DFT results

AlCl3 adsorbed on bare rutile GeO2(110), coverage 0.93 per nm², intact / ωB97M-V//r2SCAN+rVV10 (remark: not checked against measurements; depends on the slab's thickness; counts from the monomer, though the vapour can be largely dimers) / adsorption energy (negative if bound): -2.79 eV
bare amorphous HfO2, MoCl5 adsorbed on a full inhibitor layer of (dimethylamino)trimethylsilane (bound by SiMe3(NMe2) → SiC3H9* + C2H6N*; 0.8 per nm²), 1.19 nm² cell / r2SCAN+rVV10 (remark: not checked against measurements; includes a rearrangement of the surface; one patch of a glass that a learned potential made) / molecular adsorption energy (negative if bound): -3.12 eV
wurtzite ZnO with Mg on 33.3% of the cation sites, (0001) film at +2% biaxial strain, one quasi-random Zn32Mg16O48 cell / r2SCAN+rVV10 / mean Born effective charge of Zn (perpendicular to c): 2.04 e / mean Born effective charge of Zn (along c): 2.06 e / mean Born effective charge of Mg (perpendicular to c): 1.89 e / mean Born effective charge of Mg (along c): 2.00 e / mean Born effective charge of O (perpendicular to c): -1.99 e / mean Born effective charge of O (along c): -2.04 e
gas-phase dissociative electron attachment e⁻ + SiMe(NC4H8) → SiMe⁻ + NC4H8, ligand: pyrrolidino / r2SCAN-D4//ωB97X-D3(BJ) (remark: not checked against measurements) / thermochemical threshold energy at 0 K: 2.74 eV
Li single atom + V_S(top) + V_S(bottom), nearest pair, in free-standing 1T-ZrS$_{2}$ monolayer / rev-vdW-DF2 on r2SCAN+rVV10 geometries (remark: not checked against measurements; the empty opening is metastable; assumes that the spin changes freely) / barrier to pass through the sheet from where it lands: 1.64 eV
one adsorbed Rh atom at a B-type step (triangular microfacet) of Rh(111) with an alternating Rh–Mg step edge / r2SCAN+rVV10 (remark: this method missed its lab check on metal adatoms; the adatom is metastable, as it's lower once it enters or rearranges the surface; the slab's magnetism may be an artefact; the added element's arrangement is assumed) / adsorption energy at the step's foot, from the free atom (negative if bound): -5.023 eV
Ir atom occupying an Ta site in amorphous TaN, averaged over sites / r2SCAN meta-GGA (remark: not checked against measurements; a learned potential made the glass; some hops don't start from their lowest state; some hops differ from the host atom's; only 2 sites gave a value; sites were chosen for an easy hop of the host's atom) / binding energy to a neighbouring Ta vacancy (positive if they attract): -0.52 eV / activation energy of the vacancy hop relative to Ta's own (barrier difference less binding): -0.42 eV
gas-phase reaction [BH2(NEt2)]2 → 2 BH2(NEt2) / a collision-limit estimate on r2SCAN-D4//PBE0-D3(BJ) (remark: not checked against measurements) / log10 of an upper bound on the high-pressure rate constant in s⁻¹ (200 °C): 12.3
reaction HCl* → Cl* + H* on Al-terminated θ-CuAl2(001) precovered with 9.6 Cl per nm², simulation cell of 1.46 nm² in the surface plane / RPBE//rev-vdW-DF2 (remark: not checked against measurements; the surface itself rearranges; an adsorbed state may be short-lived; the layer has a lower arrangement that the search missed; may include a further rebuilding of the surface) / reaction energy (each species adsorbed separately): -0.66 eV
a-In–Ga–Zn–O with cation ratio In:Ga:Zn = 2:1:1, In atom (bonded to 6 O; 3.06 Å from the defect) at interstitial H (charge +1; as a hydroxyl; nearest metals Zn at 2.4 Å, Ga at 2.5 Å, In at 2.6 Å, In at 2.7 Å and In at 2.7 Å) / r2SCAN meta-GGA (remark: not checked against measurements; a learned potential made the glass; without the cell's charged background, about 0.2 eV higher per unit of positive charge; with the core hole its sign may differ) / initial-state In 1s binding-energy shift (relative to its element's mean in the defect-free film): -0.14 eV / initial-state In 1s binding-energy shift (relative to the same atom without the defect): 0.21 eV
CaNiN (space group P42/mmc) / DFT (PBEsol) (remark: not checked against measurements) / Fermi surface area summed over both spins: 21.9 Å⁻² / mean Fermi velocity: 4.55 ×10⁵ m/s / density of states at the Fermi level: 0.432 states/(eV atom)
breaking of the zinc–oxygen bond by aqueous HF$_{2}$⁻ in the Zn(OH)(H$_{2}$O)$_{2}$–OGa(OH)$_{2}$(H$_{2}$O) cluster model of indium, gallium, zinc or tin oxide (for example IGZO or ITO), extra explicit waters: 3, etchant: 1 M, path: new group binds to the metal first / B3LYP-D4/C-PCM (remark: this method missed its lab check; the metal has fewer neighbors than in many solids, so may react far more easily than its film; the metal may hold too few waters; ωB97M-V's barriers on metals are below measured ones; forms with a further bridge, which can be much lower, were left out) / Gibbs energy rise at 25 °C (between the two points that set ωB97M-V's barrier): 21.9 kJ/mol
solid-phase BF$_{3}$, 8 formula units per primitive cell of the P$\bar{1}$ molecular crystal / rev-vdW-DF2 (remark: this method missed its lab check on differences between like compounds; probably too high, as the crystal has no thermal expansion or disorder) / sublimation entropy at 298 K and 1 bar: 137 J/(mol K)
wurtzite ZnO, defect pair of Sn incorporated on the Zn sublattice and a Zn vacancy, charge +1, spin 1/2, about C1 symmetry, nucleus: Zn with 4 O at 1.93 to 2.01 Å, 2.01 Å from the atom with the most spin / HSE06 hybrid DFT (remark: the isotropic part lacks core polarization) / principal ⁶⁷Zn hyperfine value (smallest in size): -13.0 MHz / principal ⁶⁷Zn hyperfine value (middle in size): -18.7 MHz / principal ⁶⁷Zn hyperfine value (largest in size): -19.7 MHz
gaseous SiMe(SMe), name: (methanethiolato)(methyl)silicon / ωB97M-V//ωB97X-D3(BJ) (remark: not checked against measurements) / adiabatic ionization energy: 7.98 eV
α-Al$_{2}$O$_{3}$, defect pair of C incorporated on the O sublattice and Si incorporated on the Al sublattice, charge -1, C1 symmetry, local vibrational mode: the highest of 2, mainly a stretch of Si-C / HSE06 at r2SCAN's lattice (remark: its lab check passed, but had no case like this) / harmonic wavenumber: 1125 cm-1